Computed values

At the PBE0-D3(BJ)//ωB97X-D3(BJ) level, gaseous Pt(CO)2(py) (name: dicarbonyl(pyridine)platinum) (remark: not checked against measurements) shows an IE_v of 7.91 eV, a first adiabatic ionization energy of 7.01 eV, a vertical electron affinity (VEA) of 0.40 eV, an adiabatic electron affinity (anion is a weakly bound complex of fragments) of 0.81 eV and a negative-ion vertical detachment energy (ion made up of loosely held fragments) of 1.52 eV.
According to r2SCAN-D4//ωB97X-D3(BJ), gaseous YCl3(py) (name: trichloro(pyridine)yttrium) (remark: not checked against measurements) has an IE_v of 9.66 eV, a first adiabatic ionization energy of 9.38 eV, a vertical electron affinity (VEA) of 1.07 eV, an AEA of 1.59 eV and an anion vertical detachment energy of 1.90 eV.